First-principles data

Crystal; Case; Method; Remark; Result
bare W(110); reaction APTES → Si(OEt)2(C3H8N)* + OEt* (APTES = (3-aminopropyl)triethoxysilane), 1.13 nm² cell; r2SCAN+rVV10; -; "Si-O distance at the transition state (a bond that the reaction breaks) 2.18 Å; lower bound on the transition state's imaginary frequency 203 cm-1; zero-point correction to the transition-state energy (relative to the separated reactants) -0.09 eV"
α-cristobalite SiO2(101) with 4.9 Si-CH3 per nm²; etch step (*O)3Si(CH3) + H2O(g) → (*O)3Si(OH) + CH4(g) (H2O replacing CH3), lateral cell size: 1.63 nm²; r2SCAN+rVV10; -; "Si-O distance at the transition state (a bond that the reaction forms) 1.87 Å; C-H distance at the transition state (a bond that the reaction forms) 1.32 Å; O-H distance at the transition state (a bond that the reaction breaks) 1.27 Å; Si-C distance at the transition state (a bond that the reaction breaks) 2.18 Å; lower bound on the transition state's imaginary frequency 1088 cm-1"
Si(110), with one F on each top Si atom; etch step (*Si)(*SiF)2SiF + MeOH(g) → (*Si)(*SiF)2Si(OCH3) + HF(g) (MeOH replacing F), 1.25 nm² cell; r2SCAN+rVV10; -; "Si-O distance at the transition state (a bond that the reaction forms) 1.84 Å; F-H distance at the transition state (a bond that the reaction forms) 1.44 Å; O-H distance at the transition state (a bond that the reaction breaks) 1.03 Å; Si-F distance at the transition state (a bond that the reaction breaks) 2.28 Å; lower bound on the transition state's imaginary frequency 254 cm-1"
β-Si3N4(0001) slab capped with 6.0 NH2/nm² and 6.0 NH/nm²; "etch step (*N)2(*NH)SiF + H2O(g) → (*N)2SiF(OH)···*NH2 (H2O adding across the Si-N back bond (to *NH); biaxially strained by +2%), lateral cell size: 1.56 nm²"; r2SCAN+rVV10; -; "Si-O distance at the transition state (a bond that the reaction forms) 1.91 Å; N-H distance at the transition state (a bond that the reaction forms) 1.31 Å; O-H distance at the transition state (a bond that the reaction breaks) 1.16 Å; lower bound on the transition state's imaginary frequency 977 cm-1"
bare m-WO3(001); reaction SiMe3(NMe2) → SiMe3* + NMe2* (dissociative adsorption), 1.08 nm² simulation cell; r2SCAN+rVV10; -; "Si-O distance at the transition state (a bond that the reaction forms) 1.85 Å; N-W distance at the transition state (a bond that the reaction forms) 2.36 Å; Si-N distance at the transition state (a bond that the reaction breaks) 2.49 Å; lower bound on the transition state's imaginary frequency 187 cm-1"
Cu2O(100) with 5.6 bridging OH per nm² (a model of copper's native oxide); "reaction SiMe3(NMe2) → SiMe3* + NMe2* (with further changes of bonds; SiMe3(NMe2) = (dimethylamino)trimethylsilane), 1.43 nm² cell"; r2SCAN+rVV10; -; "Si-O distance at the transition state (a bond that the reaction forms) 1.98 Å; N-Cu distance at the transition state (a bond that the reaction forms) 1.93 Å; Si-N distance at the transition state (a bond that the reaction breaks) 1.99 Å; lower bound on the transition state's imaginary frequency 67 cm-1"
bare TiN(100) surface; reaction SiPh(OMe)3 → SiPh(OMe)2* + OMe* (SiPh(OMe)3 = trimethoxy(phenyl)silane), 1.16 nm² periodic slab model; r2SCAN+rVV10; crowded by its periodic images; "Si-O distance at the transition state (a bond that the reaction breaks) 3.57 Å; lower bound on the transition state's imaginary frequency 68 cm-1"
pristine Mo(110); reaction Si(nBu)(OH)3 → Si(nBu)(OH)2* + OH* (Si(nBu)(OH)3 = butyltrihydroxysilane), 1.12 nm² periodic slab model; r2SCAN+rVV10; -; "Si-O distance at the transition state (a bond that the reaction breaks) 2.07 Å; lower bound on the transition state's imaginary frequency 178 cm-1"
dimerized Si0.5Ge0.5(100)-(2×1) with all dimer atoms singly capped by hydrogen; etch step (*Ge)(*GeH)(*Si)Si(OH) + H2O(g) → (*Ge)(*GeH)Si(OH)2 + *SiH (H2O breaking the Si-Si back bond), initial coordination shell of Si: O at 1.66 Å, Si at 2.36 Å, two Ge at 2.40 and 2.47 Å, rupture of the 2.36 Å bond, supercell area 1.22 nm²; r2SCAN+rVV10; one random arrangement of the alloy; "Si-O distance at the transition state (a bond that the reaction forms) 1.82 Å; Si-H distance at the transition state (a bond that the reaction forms) 2.07 Å; O-H distance at the transition state (a bond that the reaction breaks) 1.04 Å; Si-Si distance at the transition state (a bond that the reaction breaks) 3.14 Å; lower bound on the transition state's imaginary frequency 200 cm-1"
amorphous Al2O3 with 7.2 OH per nm²; reaction SiH3(nBu) → SiH2(nBu)* + H* (SiH3(nBu) = butylsilane), 1.11 nm² cell; r2SCAN+rVV10; "one patch of a glass that a learned potential made; the slab has a lower form"; "Si-O distance at the transition state (a bond that the reaction forms) 1.75 Å; H-Al distance at the transition state (a bond that the reaction forms) 1.61 Å; Si-H distance at the transition state (a bond that the reaction breaks) 2.11 Å; lower bound on the transition state's imaginary frequency 56 cm-1"
amorphous Si2N2O with 1.7 NH2, 3.4 OH and 3.4 NH per nm²; reaction O-H* + SiCl4 → O-SiCl3* + HCl, 1.18 nm² cell; r2SCAN+rVV10; "one patch of a glass that a learned potential made; the slab has a lower form"; "Si-O distance at the transition state (a bond that the reaction forms) 1.74 Å; O-H distance at the transition state (a bond that the reaction breaks) 1.01 Å; Si-Cl distance at the transition state (a bond that the reaction breaks) 2.57 Å; lower bound on the transition state's imaginary frequency 122 cm-1; zero-point correction to the transition-state energy (relative to the separated reactants) -0.01 eV"
bare β-Ga2O3(010); reaction SiMe3(NMe2) → SiMe3* + NMe2* (dissociative adsorption), 1.37 nm² cell; r2SCAN+rVV10; -; "Si-O distance at the transition state (a bond that the reaction forms) 1.79 Å; N-Ga distance at the transition state (a bond that the reaction forms) 1.89 Å; Si-N distance at the transition state (a bond that the reaction breaks) 2.39 Å; lower bound on the transition state's imaginary frequency 124 cm-1"
amorphous HfO2 with 6.7 OH per nm²; reaction SiH4 → SiH3* + H*, 1.19 nm² cell; r2SCAN+rVV10; "one patch of a glass that a learned potential made; other bonds change too; the saddle covers only part of the step"; "Si-O distance at the transition state (a bond that the reaction forms) 1.70 Å; H-Hf distance at the transition state (a bond that the reaction forms) 1.98 Å; Si-H distance at the transition state (a bond that the reaction breaks) 1.92 Å; lower bound on the transition state's imaginary frequency 383 cm-1"